Simulation summary

Q: What does PBEsol give for BaSrZr2O6 (space group Fm-3m)?
A: The density is 5.811 g/cm³ and the average nearest-neighbour interatomic distance is 2.252 angstrom.

Q: What does MACE-MPA-0 (machine-learned potential) give for BaZrPbO₅ (space group C2/c) ((100) biaxial strain, ε = -0.5%)?
A: The atomic volume is 17.2 Å3/atom.

Q: What does optB86b-vdW give for Fe₃CoMnNi (space group P4mm) ((001) biaxial strain, ε = -0.8%)?
A: The net magnetic moment μ is 1.78 μB per atom.

Q: What does PBEsol give for Fe₃B (space group I-42m) ((100) biaxial strain, ε = -3.6%)?
A: The net magnetic moment μ is 1.19 μB per atom.

Task: estimate the HSE06 result for MgTe (space group P6₃/mmc) (at p = 4 GPa).
Answer: strong-absorption onset (α = 10 μm⁻¹) 4.020 eV, reflectance (589 nm) 19.05 %, n(589 nm) 2.549, extinction coefficient κ (λ = 589 nm) 0.001, n(193 nm) 2.269 and extinction coefficient κ (λ = 193 nm) 2.518

Q: What does RPA@r²SCAN give for Mo2SnGe (space group R3m)?
A: The formation energy per atom is 0.23 eV per atom.

Task: estimate the r²SCAN+rVV10 result for MnHg₃Se₄ (space group P-43m).
Answer: net magnetic moment μ 0.62 μB per atom

Task: estimate the r²SCAN+SOC result for ZrNb4 (space group C2/m).
Answer: calculated bandgap 0.00 eV

Task: estimate the rev-vdW-DF2 result for V₄PbSiN₂ (space group P2/m).
Answer: calculated bandgap 0.00 eV

Q: What does PBEsol give for MnFe8Pt2Pd (space group Amm2) (remark: not the ground state)?
A: The density of states within about 0.4 eV of the Fermi energy is 1.239 states/eV per atom, the spin polarization near EF is -25.40 % and the maximum site-projected spin moment is 3.114 μB.

Task: estimate the SevenNet-l3i5 (machine-learned potential) result for CdHg3Zn3Te7 (space group R3m).
Answer: lowest zone-centre optic mode frequency (negative when imaginary) 15.29 cm⁻¹

Task: estimate the PBEsol result for Fe8Sn (space group I4/mmm).
Answer: atomic volume 12.0 Å3/atom

Task: estimate the PBEsol result for CrSn₂O₆ (space group P4₂/mnm).
Answer: net magnetic moment μ 0.22 μB per atom

Task: estimate the BLYP result for Ni (space group Fm-3m) (-1.5% uniaxial strain along [111]).
Answer: net magnetic moment μ 0.58 μB per atom
In the lab, unstrained Ni (fcc, Fm-3m) shows a saturation moment per atom of 0.616 μB (ground state, T = 0).

Q: What does PBEsol give for IrNiCu₅ (space group Cm)?
A: The ⟨dNN⟩ (Ir site, 12-fold coordination) is 2.581 angstrom.

Task: estimate the WC result for HfFeSb (space group P6₃mc).
Answer: net magnetic moment μ 0.30 μB per atom

Q: What does WC give for Rb₃TcO₄ (space group I-42m) (uniaxially strained by +2% along [100])?
A: The conduction-band effective mass is 1.49 m₀.

Task: estimate the MS0 result for C₆H₁₀Cl₄N₄Pt (space group P-1) (at p = 1 GPa).
Answer: conduction-band effective mass 2.51 m₀

Q: What does r2SCAN give for Mg₂TiO₄ (space group Imma) (at p = 16 GPa)?
A: The atomic volume is 9.8 Å3/atom.

Q: What does HISS give for Na₂IrF₆ (space group P-31m) (at p = 2.5 GPa)?
A: The net magnetic moment μ is 0.11 μB per atom.

Q: What does r2SCAN give for ordered Sr₀.₂₅Ca₀.₇₅Au (space group P3m1)?
A: The density of states within about 0.2 eV of the Fermi energy is 0.435 states/eV per atom, the G_VRH is 6.80 GPa, the E_VRH is 19.03 GPa, the stiffness matrix element C11 is 61.95 GPa, the stiffness matrix element C12 is 49.33 GPa and the stiffness matrix element C13 is 18.74 GPa.

Task: estimate the PBEsol result for SrMoF₆ (space group Fm-3m) (remark: without LO-TO splitting).
Answer: top zone-centre optical mode 633 cm⁻¹

Q: What does r2SCAN give for AlTeS (space group P2₁/c) (+3% [010]/[001] shear strain)?
A: The average nearest-neighbour interatomic distance is 2.482 angstrom, the shortest S–neighbor distance in the first coordination shell is 2.410 angstrom and the d_max from S to its first coordination shell is 2.427 angstrom.

Task: estimate the r2SCAN result for AgCu₂PTe₄ (space group I-42m).
Answer: stiffness matrix element C44 29.77 GPa, Hill-averaged Poisson ratio 0.325, longitudinal acoustic velocity (polycrystalline average) 3.743 km s⁻¹, aggregate shear-wave velocity VS 1.905 km s⁻¹ and Debye temperature from elastic constants 211.8 K